Calculated properties

amorphous In-Ga-Zn oxide (In:Ga:Zn = 5:1:3), O atom (bonded to 2 In and 1 Zn at 1.97 to 2.07 Å), defect-free, quenched sample 4 by r2SCAN meta-GGA (remark: such values missed their lab check; a learned potential made the glass) -> ¹⁷O quadrupole coupling constant (C_Q) 5.05 MHz, quadrupole asymmetry parameter η 0.49
amorphous Ga-Zn oxide (Ga:Zn = 5:1), O atom (bonded to 1 Ga and 2 Zn; 2.85 Å from the defect) at an O vacancy holding one H (charge +1; as H on metal; the missing O was bonded to 3 Ga; nearest metals Ga at 1.8 Å, Ga at 2.0 Å, Ga at 2.0 Å, Zn at 3.2 Å and Ga at 3.4 Å) by r2SCAN meta-GGA (remark: such values missed their lab check; a learned potential made the glass; includes a lasting rearrangement of the glass) -> ¹⁷O quadrupole coupling constant (C_Q) 5.30 MHz, quadrupole asymmetry parameter η 0.37
a-InGaZnO$_{4}$ model prepared by cooling at 270 K/ps, O atom (bonded to 1 In, 1 Ga and 1 Zn; 3.83 Å from the defect) (the lower in coupling of 2 such) at an O vacancy (charge +2; the missing O was bonded to 2 In and 1 Zn; nearest metals Zn at 2.0 Å, In at 2.5 Å, In at 2.6 Å, Zn at 2.8 Å and Zn at 3.0 Å) by LAK on r2SCAN geometries (remark: such values missed their lab check; a learned potential made the glass; includes a lasting rearrangement of the glass; the sign means little, as η is near 1) -> ¹⁷O quadrupole coupling constant (C_Q) 4.08 MHz
non-crystalline In–Ga–Zn oxide with [In]:[Ga]:[Zn] = 10:1:1, O atom (bonded to 3 In and 1 Zn; 3.50 Å from the defect) at interstitial H (charge -1; as H on metal; nearest metals In at 1.8 Å, In at 2.7 Å, In at 2.7 Å, In at 3.1 Å and In at 3.1 Å) by LAK on r2SCAN geometries (remark: such values missed their lab check; a learned potential made the glass; usually not the lowest form at this charge) -> ¹⁷O quadrupole coupling constant (C_Q) -2.00 MHz
amorphous In-Ga oxide (In:Ga = 1:1), O atom (bonded to 1 In and 2 Ga; 2.83 Å from the defect) at an O vacancy holding one H (charge +1; as H on metal; the missing O was bonded to 1 In and 3 Ga; nearest metals Ga at 1.8 Å, In at 2.0 Å, Ga at 2.5 Å, Ga at 2.7 Å and Ga at 3.0 Å) by r2SCAN meta-GGA (remark: such values missed their lab check; a learned potential made the glass) -> ¹⁷O quadrupole coupling constant (C_Q) 2.88 MHz, quadrupole asymmetry parameter η 0.76
non-crystalline In–Ga–Zn oxide with [In]:[Ga]:[Zn] = 4:2:3, O atom (bonded to 2 In and 2 Zn; 2.98 Å from the defect) at interstitial H (charge +1; as a hydroxyl; nearest metals Zn at 2.3 Å, In at 2.4 Å, Ga at 2.5 Å, Zn at 2.7 Å and In at 3.0 Å) by HSE06 on r2SCAN geometries (remark: such values missed their lab check; a learned potential made the glass; includes a lasting rearrangement of the glass) -> ¹⁷O quadrupole coupling constant (C_Q) -2.44 MHz
non-crystalline In–Ga–Zn oxide with [In]:[Ga]:[Zn] = 2:1:1, O atom (bonded to 2 In and 1 Zn; 3.25 Å from the defect) at an O vacancy holding one H (charge -1; as H on metal; the missing O was bonded to 2 In and 1 Ga; nearest metals In at 1.9 Å, Ga at 2.1 Å, In at 2.3 Å, Zn at 2.7 Å and Zn at 3.2 Å) by r2SCAN meta-GGA (remark: such values missed their lab check; a learned potential made the glass; it may ionize in a larger cell; metals trap two of the electrons, and in HSE06 such forms are almost never as stable as charge +1) -> ¹⁷O quadrupole coupling constant (C_Q) -5.28 MHz, quadrupole asymmetry parameter η 0.78
amorphous Ga2O3, O atom (bonded to 3 Ga; 2.82 Å from the defect) (the higher in coupling of 2 such) at an O vacancy (charge 0; the missing O was bonded to 3 Ga; nearest metals Ga at 1.4 Å, Ga at 1.6 Å, Ga at 2.1 Å, Ga at 3.0 Å and Ga at 3.4 Å) by r2SCAN meta-GGA (remark: such values missed their lab check; a learned potential made the glass) -> ¹⁷O quadrupole coupling constant (C_Q) 5.85 MHz, quadrupole asymmetry parameter η 0.41